Task: estimate the r²SCAN result for the Σ73 (1 1 12)[1-10] symmetric tilt grain boundary in bcc Mo (remark: may depend on the cell's size).
Answer: radius of the largest empty sphere, measured to the nearest atom center 2.22 Å

Task: estimate the r²SCAN result for the asymmetric (1 0 1)/(4 3 5̄) GB (θ = 44°) in Ru₂Al₃ with the Os₂Al₃ structure.
Answer: largest void radius, taken to atomic centers with no atomic radius subtracted 2.12 Å

Task: estimate the r²SCAN result for the Σ43 (761)[-111] symmetric tilt grain boundary in bcc Nb.
Answer: radius of the largest empty sphere, measured to the nearest atom center 2.02 Å

Q: What does r²SCAN give for the asymmetric 48.9° grain boundary (1 -4 0)/(-10 -2 7) (Σ51) in CsCl-type NiAl?
A: The largest void radius, taken to atomic centers with no atomic radius subtracted is 2.14 Å.

Q: What does r²SCAN give for the asymmetric 43.2° grain boundary (5 -8 4)/(-10 -2 1) (Σ35) in fluorite AuAl2?
A: The largest void radius, taken to atomic centers with no atomic radius subtracted is 2.63 Å.

Q: What does r²SCAN give for the Σ19 (32-50)[0001] symmetric tilt grain boundary in hcp Ru (remark: a lower structure may exist)?
A: The radius of the largest empty sphere, measured to the nearest atom center is 2.03 Å.

Q: What does r²SCAN give for the Σ = 19 (532)[1̄11] symmetrical tilt boundary in CsCl-type RhAl?
A: The radius of the largest empty sphere, measured to the nearest atom center is 2.10 Å.

Q: What does r²SCAN give for the Σ89 (850)[001] symmetric tilt grain boundary in fcc Rh?
A: The radius of the largest empty sphere, measured to the nearest atom center is 2.16 Å.

Task: estimate the r²SCAN result for the Σ13 (320)[001] symmetric tilt grain boundary in rock-salt TiN.
Answer: radius of the largest empty sphere, measured to the nearest atom center 2.15 Å

Q: What does r²SCAN give for the Σ17 (223) symmetric tilt CSL boundary about the [11̄0] axis in fcc Al?
A: The radius of the largest empty sphere, measured to the nearest atom center is 2.23 Å.

Task: estimate the r²SCAN result for the Σ3 (112)[1-10] symmetric tilt grain boundary in fcc Ag (remark: a lower structure may exist; may depend on the cell's size).
Answer: radius of the largest empty sphere, measured to the nearest atom center 2.21 Å

Task: estimate the r²SCAN result for the (20-21) twin boundary in WC-type TaN (remark: a lower structure may exist).
Answer: radius of the largest empty sphere, measured to the nearest atom center 2.23 Å

Q: What does r²SCAN give for symmetric [11̄00] tilt GB on the (112̄5) plane in hcp Os?
A: The radius of the largest empty sphere, measured to the nearest atom center is 2.26 Å.

Q: What does r²SCAN give for Σ3 (111)[11̄0] symmetric tilt grain boundary in fcc Au?
A: The radius of the largest empty sphere, measured to the nearest atom center is 2.07 Å.

Task: estimate the r²SCAN result for the Σ11 (110) twist grain boundary in fcc Cu.
Answer: radius of the largest empty sphere, measured to the nearest atom center 1.92 Å

Task: estimate the r²SCAN result for the Σ51 (117)[1-10] symmetric tilt grain boundary in rock-salt TiC.
Answer: radius of the largest empty sphere, measured to the nearest atom center 2.34 Å

Task: estimate the r²SCAN result for the Σ41 (443)[1-10] symmetric tilt grain boundary in bcc W.
Answer: radius of the largest empty sphere, measured to the nearest atom center 2.20 Å

Q: What does r²SCAN give for the (10-15)[1-210] symmetric tilt grain boundary in hcp Re (remark: may depend on the cell's size)?
A: The radius of the largest empty sphere, measured to the nearest atom center is 2.04 Å.

Task: estimate the r²SCAN result for the (2̄11) TB in monoclinic ZrO₂ (remark: a lower structure may exist).
Answer: radius of the largest empty sphere, measured to the nearest atom center 2.25 Å

Task: estimate the r²SCAN result for the Σ41 (910)[001] symmetric tilt grain boundary in fcc Ir.
Answer: radius of the largest empty sphere, measured to the nearest atom center 2.39 Å

Task: estimate the r²SCAN result for the (111)[11̄0] symmetric tilt boundary of C11b-MoSi₂.
Answer: radius of the largest empty sphere, measured to the nearest atom center 2.23 Å

Task: estimate the r²SCAN result for the Σ5 (001) twist grain boundary in C11b WSi2 (remark: a lower structure may exist).
Answer: radius of the largest empty sphere, measured to the nearest atom center 2.16 Å

Q: What does r²SCAN give for the Ta (bcc) Sigma 13 (510)[001] STGB?
A: The radius of the largest empty sphere, measured to the nearest atom center is 2.36 Å.

Task: estimate the r²SCAN result for the Σ29 (423)[11-2] symmetric tilt grain boundary in CsCl-type IrAl.
Answer: radius of the largest empty sphere, measured to the nearest atom center 2.08 Å